Simulation summary

DFT-r2SCAN run on GGG (gadolinium gallium garnet) finished: lattice vibrational free energy at 50 K = 66 meV per atom, lattice vibrational free energy at 100 K = 64 meV per atom, lattice vibrational free energy at 200 K = 55 meV per atom, lattice vibrational free energy at 298 K = 39 meV per atom, lattice vibrational free energy at 600 K = -46 meV per atom, lattice vibrational free energy at 1000 K = -216 meV per atom
DFT-r2SCAN run on Pb2TeO5 (No. 15) finished: minimum tellurium–oxygen bond distance d_min = 1.90 Å, minimum lead–oxygen bond distance d_min = 2.38 Å
DFT-r2SCAN run on Sr2LaTaN4 (No. 31), at T = 300 K finished: median phonon mean free path for heat conduction = 45 nm, median group velocity v_g of the heat carriers = 2.4 km s⁻¹, median lifetime of heat-carrying phonons = 18 ps
r2SCAN+rVV10 run on Sr2SnSbAs (P21/m), at 300 K finished: lattice contribution to the thermal conductivity = 1.8 W/mK, monoisotopic lattice thermal conductivity = 1.8 W/mK, κ_ph with boundary scattering for 100 nm grains = 1.3 W/mK, lattice contribution to the thermal diffusivity = 1.6 mm²/s, isochoric heat capacity per unit volume = 1.18 MJ/(m³ K), anharmonic phonon linewidth as a percentage of phonon frequency (weighted by heat capacity) = 1.9
r2SCAN+rVV10 and r2SCAN run on Ca4Bi2Te (No. 122) finished: largest squared electromechanical coupling factor for thickness-shear vibration = 1.5 %, maximum effective transverse piezoelectric stress constant of a clamped thin film = 0.30 C/m², largest piezoelectric energy harvesting (PEH) figure of merit = 0.53 GPa
r2SCAN + SOC run on Ir4Si5 (P21/m), electrons (remark: The undoped crystal's own electrons and holes change the coefficient by 10 μV/K or more up to 10²¹ per cm³ at 300 K, up to 10²¹ at 600 K and up to 10²¹ at 900 K, and the second set's often at heavier doping and lower temperature too. Those values hang on the overlap, and on giving electrons and holes the same relaxation time. HSE06 gives these bands no gap) finished: absolute Seebeck coefficient S(T = 600 K) at doping level N = 1e+18 cm⁻³ = -3 μV/K, absolute Seebeck coefficient S(T = 600 K) at doping level N = 1e+19 cm⁻³ = -3 μV/K, absolute Seebeck coefficient S(T = 600 K) at doping level N = 1e+20 cm⁻³ = -3 μV/K, absolute Seebeck coefficient S(T = 600 K) at doping level N = 1e+21 cm⁻³ = -1 μV/K
r2SCAN+U run on La5V2O12 (No. 5), at T = 300 K finished: ω at 50% κ_ph accumulation (100 nm grains) = 64 cm⁻¹, ω at 90% κ_ph accumulation (100 nm grains) = 307 cm⁻¹
HSE06 + SOC run on Sr2TiSnO6 (C2/m), electrons finished: absolute Seebeck coefficient S(T = 900 K) at doping level N = 1e+18 cm⁻³ = -743 μV/K, absolute Seebeck coefficient S(T = 900 K) at doping level N = 1e+19 cm⁻³ = -545 μV/K, absolute Seebeck coefficient S(T = 900 K) at doping level N = 1e+20 cm⁻³ = -356 μV/K, absolute Seebeck coefficient S(T = 900 K) at doping level N = 1e+21 cm⁻³ = -210 μV/K